Compound & Space group & System & Theory & Remark & Highest phonon wavenumber at q = 0 (without LO–TO splitting) [cm^-1] \\
\hline
Mg$_{2}$Cd$_{2}$STe$_{3}$ & Cm & -2.4% biaxial strain parallel to (001) & PBEsol & without LO-TO splitting & 303 \\